[PBEsol] polar orthorhombic (Pca21) Hf0.75Zr0.25O2 with Si on 3.12% of the cation sites, stress-free, one quasi-random Hf23Zr8SiO64 cell (remark: not checked against measurements): unit-cell parameter a = 5.249 Å, cell parameter b = 5.010 Å, c = 5.037 Å
[binary-encounter-Bethe (BEB) theory on Hartree-Fock orbitals with an ωB97M-V threshold] gaseous Ge(NH2)(dmamp), name: amido(1-dimethylamino-2-methyl-2-propoxo)germanium (remark: this method missed its lab check): peak electron-impact TICS = 24.8 Å²
[r²SCAN] Ti substituting for Ru in amorphous Ru46W28N26, site-averaged (remark: not checked against measurements; a learned potential made the glass; only 2 sites gave a value): E_sub with μ_Ti and μ_Ru set to the bulk elements = -2.08 eV
[PBEsol on HSE06 geometries] GaN (gallium nitride), Ga-site Au, charge +1, spin 3/2, about C3v symmetry, nucleus: Ga with 4 N at 1.93 to 1.95 Å, 3.24 Å from the atom with the most spin, mean of 6 alike: CQ(⁶⁹Ga) = 8.95 MHz, site spin magnetisation (Voronoi-cell integration) = 0.007 electrons
[r2SCAN+rVV10] (0001)-oriented wurtzite-type Al0.86B0.14N between W-terminated WN(0001) electrodes at zero bias, 8 cation planes thick, ordered alloy with zigzag chains of the rarer cation, NiAs-type WN strained to fit the film, single domain, planes counted from the interface that the polarization points away from (remark: not checked against measurements; the electrode is strained by up to 5.5%; an interface reacted): N(EF) in cation plane 1 = 0.0071 per eV per cation, N(EF) in cation plane 2 = 0.00076 per eV per cation, N(EF) in cation plane 3 = 8.2e-05 per eV per cation, N(EF) in cation plane 4 = 1.5e-05 per eV per cation, N(EF) in cation plane 5 = 4.4e-05 per eV per cation, N(EF) in cation plane 6 = 0.00040 per eV per cation
[rev-vdW-DF2] one Ti_N substitutional defect at 4.3 Å depth under the TiN(100) surface, Ti displaced from the lattice site after relaxation (remark: this method missed its lab check on pure metals; run without spin, though it may be magnetic): E_sub(Ti_N), references solid Ti and gaseous NH3 − 3/2 H2 = 8.70 eV
[HSE06 on r2SCAN+rVV10 geometries] a 4-layer stack of WSi2N4 in AbBcBbA BcCaCcB CaAbAaC BcCaCcB stacking, sites lettered from the bottom, anions in capitals (remark: not checked against measurements): layer-resolved CBM weight (layer 1, numbered bottom to top) = 0.00 %, layer-resolved CBM weight (layer 2, numbered bottom to top) = 0.00 %, layer-resolved CBM weight (layer 3, numbered bottom to top) = 100 %, layer-resolved CBM weight (layer 4, numbered bottom to top) = 0.00 %
[PBEsol ΔSCF on HSE06 geometries] heterostructure of Al2O3 on 4H-SiC with (0001) substrate orientation, O atom (bonded to 3 Al at 1.74 to 1.92 Å; 2.2 Å from the defect's centre; 5.0 Å into the amorphous Al2O3 from the interface at the Si face (0001) of 4H-SiC) at an O vacancy (charge +2; 5.3 Å into the amorphous Al2O3 from the interface at the C face (000-1) of 4H-SiC) in a stack (remark: atoms' shifts narrowly missed their lab check; one small model of the interface; includes a wider rearrangement of the stack; not converged with the cell's size): O 1s CLS vs. the same atom with the defect absent = 0.77 eV, initial-state O 1s binding energy shift relative to the same atom in the defect-free structure = 0.82 eV
[RPBE//rev-vdW-DF2] cleavage of hydrogen from surface-bound CH3CHCH2N(CH3)CH3, with CH3CHCHN(CH3)CH3 and H both staying adsorbed, on Ni2Al3(10-11) terminated by aluminum (remark: not checked against measurements): ΔEr (each adsorbed species calculated separately) = -0.01 eV
[r2SCAN+rVV10] α-cristobalite SiO2(101) with 4.9 single silanols per nm², reaction Zr-O-H* + ZrCl4 → Zr-O-ZrCl3* + HCl (next cycle's ligand exchange; following O-H* + ZrCl4 → O-ZrCl3* + HCl and then O-ZrCl3* + H2O → O-ZrCl2(OH)* + HCl and then O-ZrCl2(OH)* + H2O → O-ZrCl(OH)2* + HCl and then O-ZrCl(OH)2* + H2O → O-Zr(OH)3* + HCl; the grafted Zr is bonded to one O and one OH of the surface), 1.63 nm² cell: post-reaction bond distance R(Zr-O) of the newly formed bond = 1.91 Å
[PBEsol on HSE06 geometries] wurtzite AlN (P63mc), Zr on Al's site next to a vacancy of Al, charge 0, spin 1, about Cs symmetry, nucleus: N with 3 Al at 1.87 to 1.89 Å, with the most spin, mean of 2 alike: ¹⁴N isotropic hyperfine coupling constant = 10.4 MHz, axial part b of the ¹⁴N hyperfine interaction (A∥ = a_iso + 2b) = 16.1 MHz, e²Qq/h (¹⁴N) = 4.70 MHz, site spin magnetisation (Voronoi-cell integration) = 0.722 electrons
[RPBE//rev-vdW-DF2] atom of fluorine bound to the Si-terminated (112) face of tetragonal WSi2 already covered with 14.5 extra silicon atoms per square nanometer, 1.24 nm² surface supercell (remark: the same calculation in rev-vdW-DF2 missed its lab check on clean surfaces; the surface itself rearranges; the search may have missed a lower arrangement of the layer): adsorption energy E_ads (negative = bound) = -5.21 eV, change in adsorption energy relative to the clean surface (positive = weaker binding) = 0.05 eV